DFT results

Li on Ru's site in amorphous Ru80P20 (mean over sites) was studied in DFT (r2SCAN) (remark: not checked against measurements; a learned potential made the glass; only 2 sites gave a value; sites were chosen for an easy hop of the host's atom), where its solute–vacancy binding energy for an adjacent Ru vacancy (positive = attraction) equals 0.12 eV and its E_m into a neighbouring V_Ru equals 0.45 eV.
Within transition-state theory with Eckart tunneling on PBE0-D3(BJ)//ωB97X-D3(BJ), the gas-phase reaction GaH₂(CH₃) + H₂ → GaH₃ + CH₄ (remark: the same calculation in ωB97M-V missed its lab check on rates) is found to have a base-10 logarithm of the limiting high-pressure rate constant k_∞ in cm³ molecule⁻¹ s⁻¹ at 100 °C of -27.9, a base-10 logarithm of the limiting high-pressure rate constant k_∞ in cm³ molecule⁻¹ s⁻¹ at 200 °C of -24.8, a base-10 logarithm of the limiting high-pressure rate constant k_∞ in cm³ molecule⁻¹ s⁻¹ at 300 °C of -22.6 and a base-10 logarithm of the limiting high-pressure rate constant k_∞ in cm³ molecule⁻¹ s⁻¹ at 400 °C of -21.1.
Within HSE06 on r2SCAN geometries, an H atom (of a hydroxyl; nearest O at 1.001 and 1.69 Å; its O has Zn at 2.03 Å (which has 4 O), Zn at 2.04 Å (4 O), In at 2.42 Å (6 O)) at interstitial H (charge -1; as a hydroxyl; nearest metals Zn at 2.4 Å, Zn at 2.4 Å, In at 2.6 Å, Zn at 2.7 Å and In at 2.9 Å) in non-crystalline In-Zn oxide of metal composition In:Zn = 1:5 (remark: such values missed their lab check, which had only other elements; a learned potential made the glass; it may ionize in a larger cell; metals trap two of the electrons, and in HSE06 such forms are almost never as stable as charge +1) is found to have a ²H C_Q of 0.190 MHz and a η_Q of 0.03.
Gallium-site phosphorus in monoclinic ordered Ga₀.₁₂₅Al₀.₈₇₅N (space group Cm) (alloy with ordered site occupancies) was studied in hybrid DFT (HSE06), where its minimum stable charge state equals -2 e.
aqueous SiF3-Si(GeH3)3 (before any attack on the bond shown by the dash) was studied in ωB97M-V/SMD//B3LYP-D4, where its Si-Si WBO (bond to leaving group) equals 0.93, its intrinsic atomic orbital (IAO) charge on the Si center equals 1.71 e, its IAO charge on the leaving Si equals -0.16 e, its HOMO level equals -9.735 eV and its lowest virtual orbital energy ε_L (possibly a diffuse state) equals 0.892 eV.
An O atom (neighbours Zn at 1.92 Å (which has 4 O), In at 2.05 Å (5 O), In at 2.13 Å (6 O); 3.24 Å from the defect) at an O vacancy holding one H (charge 0; as H on metal; the missing O was bonded to 1 In, 1 Ga and 2 Zn; nearest metals Ga at 2.0 Å, In at 2.1 Å, Zn at 2.1 Å, Ga at 2.9 Å and Zn at 3.3 Å) in InGaZnO₄ quenched into the amorphous state at 3 K ps⁻¹ was studied in HSE06 on r2SCAN geometries (remark: a learned potential made the glass; this form is never the stable one in HSE06), where its s-orbital spin population in the atom's PAW sphere equals 0.005 electrons and its p component of the local spin magnetization in the PAW sphere equals 0.080 electrons.
Gd-substituted m-phase HfO₂ (P21/c) with a Gd cation fraction of 6.25% and a compensating O-vacancy fraction of 1.56% (film constrained in plane to the (111) net of the polar phase, biaxially strained by -1%, own lowest-energy orientation, alloy modeled by one Hf₃₀Gd₂O₆₃ SQS) was studied in DFT (LDA) (remark: not checked against measurements; the monoclinic phase is strongly distorted), where its energy relative to the polar orthorhombic Pca2_1 film equals 31.8 meV per formula unit.
An O atom (bonded to 1 Ti at 2.04 Å, 2 Hf at 2.12 to 2.20 Å and 1 La at 2.51 Å; bonded to the added La; 2.1 Å into the amorphous HfO2 from the electrode's outer plane) at La on Hf's site (2.7 Å into the amorphous HfO2 from the electrode's outer plane) in a stack of Ti₃AlC(001)/amorphous HfO₂/Ti₃AlC(001) was studied in r2SCAN ΔSCF (remark: atoms' shifts narrowly missed their lab check; one small model of the interface; the stack's own moments are left out; the oxide's binding energies are probably too high), where its O 1s BE (vs. E_F, calibrated to one measured line) equals 531.30 eV.
single-layer NbOCl₂ with the NbOI₂-type structure (+4% uniaxial strain along the halogen-bridged axis, other axis clamped, relaxed from a polar start) was studied in DFT-PBEsol (remark: not checked against measurements), where its valence band edge referenced to the upper vacuum level equals -5.849 eV and its conduction-band minimum (CBM) measured from the upper-surface vacuum level equals -5.187 eV.
Within r2SCAN+rVV10, the band of the bend of CH bonded to two C (the lower in wavenumber of 2 such; 2 modes per cell) at the reacting site after the step Si-H* + Ir(acac)3 → Si-Ir(acac)2* + Hacac on dimerized Si(100) slab (2×1 reconstruction, one terminal H per dimer atom) (in-plane cell area of 1.2 nm²) (remark: the product may have lower forms) is found to have an intensity-weighted band center in the harmonic approximation of 790 1/cm.
Within DFT-PBEsol, the band of the torsion of OH bonded to Hf (mixed with the motion of the slab's own bonds; one mode per cell) at the reacting site before the step O-H* + SiCl4 → O-SiCl3* + HCl on hydroxyl-terminated monoclinic HfO₂(1̄11) with 2.3 terminal and 2.3 bridged OH per nm² (in-plane cell area of 1.3 nm²) (remark: such values missed their lab check in r2SCAN+rVV10; less sure, as it couples to atoms that were held) is found to have a harmonic frequency ω of 553 1/cm.
An ordered monolayer of the phosphonic acid C7H9O3P (R-PO(OH)2 → RPO3H* + H*, R = benzyl, H* on a surface anion) on bare rutile SnO2(110) (3.11 molecules per nm², 2 per cell) was studied in optB88-vdW on rev-vdW-DF2 geometries (remark: not checked against measurements; sensitive to the slab's thickness; a proton has passed between the heads, so the equation gives their average form), where its monolayer formation energy per molecule from the uncoated substrate and the vapor (negative values favorable) equals -3.82 eV.
the reactant complex of the gas-phase oxidative addition NbCp(CO)3 + HI → NbHCpI(CO)3 (spin singlet) was studied in ωB97X-D3(BJ), where its length of the I–H bond that is cleaved in the reaction equals 1.62 Å, its I-H Mayer bond order (bond broken by the reaction) equals 0.93, its r_Nb–I (bond formed during the reaction) equals 2.83 Å, its bond order (Mayer) of the Nb–I bond formed on going from reactants to products equals 0.57, its r_Nb–H (bond formed during the reaction) equals 3.64 Å and its bond order (Mayer) of the Nb–H bond formed on going from reactants to products equals 0.02.
the gas-phase dipolar dissociation e⁻ + WOCl₄(thf) → WOCl₄⁻ + THF⁺ + e⁻ (thf: tetrahydrofuran) was studied in PBE0-D3(BJ)//ωB97X-D3(BJ) (remark: not checked against measurements), where its 0 K thermochemical threshold energy equals 6.32 eV.
Within hybrid DFT (HSE06), interstitial-type Zn defect near the boundary of non-crystalline HfO₂ on non-crystalline InGaZn₄O₇ (3.9 Å into the amorphous InGaZn4O7 from interface 2, bonded to 4 O at charge +2) (remark: one site in one model; the defect moves or rebonds away from this site) is found to have a total spin magnetization in charge state +2 of 0.00 μ_B, a nearest-neighbor distance of the Zn atom, to O, charge state +2 of 1.879 Å and a net atomic charge on the Zn atom from IAO population analysis, charge state +2 of 1.47 e.
Within transition-state theory on r2SCAN+rVV10, the reaction Sn-O-H* + GaMe3 → Sn-O-GaMe2* + CH4 (next cycle's ligand exchange; following O-H* + SnCl4 → O-SnCl3* + HCl and then O-SnCl3* + H2O → O-SnCl2(OH)* + HCl and then O-SnCl2(OH)* + H2O → O-SnCl(OH)2* + HCl and then O-SnCl(OH)2* + H2O → O-Sn(OH)3* + HCl; the grafted Sn is bonded to one O and one OH of the surface) on α-cristobalite SiO2(101) with 4.9 single silanols per nm² (1.63 nm² cell) (remark: this method missed its lab check on barriers; the starting surface has a lower form) is found to have a base-10 logarithm of the forward reaction rate constant (s⁻¹) from the adsorbed complex at 400 °C of 7.2.
Within PBEsol ΔSCF on r2SCAN+rVV10 geometries, a surface Zn atom (bonded to 4 O; 1.2 Å below the adsorbate-free surface's top heavy atom; one of 2 alike) beside intact adsorbed ClF3 on hydroxylated (0001) surface of wurtzite ZnO with 5.6 bridging OH groups per nm² (at a coverage of 0.92/nm²) (remark: its lab check passed, but had no case like this; the slab has an unscreened polarization field; partly dissociated, with a bond stretched by over 18%; the slab's own field lowers the top's lines by roughly 0.2 eV against the substrate's; its calibration, in a metal, may not carry over; at best metastable, as a reacted form is lower; a bond of the surface opens) is found to have an E_B(Zn 2p3/2) (adsorbate-free surface E_vac = 0, calibrated to one experimental line) of 1024.62 eV.
Within DFT (r2SCAN), aluminum-site zinc complexed with hydrogen at an interstitial site in α-Al₂O₃ (space group R3̄c) (N↑ − N↓ equivalent to 2 μB at q = +2 and 1 μB at q = +1) (remark: it has rearranged away from the named sites; one vibration describes it poorly; one charge would lose its carrier to a band; from an extrapolated curve; such values missed their lab check) is found to have a S (q = +2, from the q = +1 geometry) of 11.
Gallium-site lithium complexed with hydrogen at an interstitial site in beta-Ga₂O₃ (space group C2/m) (at the Ga site with 4 O neighbors (average distance 1.84 Å), spin moment 1 μB in the 0 charge state and 0 μB in the -1 charge state) was studied in HISS (remark: such values missed their lab check), where its relaxation energy in charge state 0, from the equilibrium geometry of charge state -1 equals 1.37 eV, its S (q = 0, from the q = -1 geometry) equals 32, its effective phonon energy ħΩ in charge state 0, along the 0/-1 configuration coordinate equals 38 meV, its relaxation energy in charge state -1, from the equilibrium geometry of charge state 0 equals 1.51 eV, its S (q = -1, from the q = 0 geometry) equals 31 and its effective phonon energy ħΩ in charge state -1, along the 0/-1 configuration coordinate equals 44 meV.
Within r2SCAN+rVV10 on rescaled rev-vdW-DF2 geometries, outward H diffusion at Mo(100) (subsurface (up to 2.15 Å deep) → surface, most stable site of each, for the weakest-bound H at 10.1 atoms/nm² (8/cell), others still adsorbed) (remark: not checked against measurements; the saddle leads to a state with another adatom moved) is found to have an overall energy barrier without zero-point correction of 0.01 eV.
A silicon-on-carbon antisite defect complexed with oxygen at an interstitial site in 4H-SiC (space group P6₃mc) (4H polytype, charge +1, spin 1/2, on the quasi-cubic site of C, about C1 symmetry, nucleus: Si with 4 C at 1.87 to 1.89 Å, 4.63 Å from the atom with the most spin) was studied in PBEsol on HSE06 geometries (remark: this charge is never the stable one), where its spin density integrated over the atom's Voronoi cell equals 0.045 electrons.
Interstitial H (charge +1; 8.3 Å into the Si0.5Ge0.5 from the interface; nearest its centre are H at 0.0 Å, Si at 1.6 Å and Ge at 1.7 Å) in a stack of SiO₂ on (001)-oriented Si₀.₅Ge₀.₅ strained to match the silicon lattice was studied in PBEsol on HSE06 geometries (remark: atoms' shifts narrowly missed their lab check; one small model of the interface; the alloy is an ordered stand-in), where its average initial-state Ge 2p BE shift due to the defect for 2 atoms 3.3 Å from its center equals 0.34 eV, its average initial-state Si 2p BE shift due to the defect for 2 atoms 3.7 Å from its center equals 0.29 eV, its average initial-state Ge 2p BE shift due to the defect for 2 atoms 3.9 Å from its center equals 0.27 eV, its defect-induced initial-state Si 2p core-level shift for one atom 3.9 Å from the defect center equals 0.28 eV, its defect-induced initial-state Ge 2p core-level shift for one atom 4.0 Å from the defect center equals 0.26 eV and its defect-induced initial-state Si 2p core-level shift for one atom 4.2 Å from the defect center equals 0.27 eV.
outward O diffusion at ZrSi₂(021) (Si-terminated) (axes c < a < b, 1.6 O atoms/nm², from the most stable site within 2.58 Å below the surface to the most stable surface site) was studied in r2SCAN+rVV10 on rescaled rev-vdW-DF2 geometries (remark: not checked against measurements; a lower route may have been missed), where its overall energy barrier without zero-point correction equals 0.97 eV.
the metathesis reaction IrHF₅ + AlH₃ → IrH₂F₄ + AlH₂F in the gas phase was studied in PW6B95-D3(BJ)//ωB97X-D3(BJ) (remark: not checked against measurements; strong spin-orbit coupling is left out), where its transition-state enthalpy at 298 K relative to the separated reactants, quartet path, step 1 of 2 equals -285.5 kJ/mol.